Calculated properties

* ordered InP0.375As0.625 (Pm): PET-OMat-S+D3(BJ) (machine-learned potential) bulk modulus 57 GPa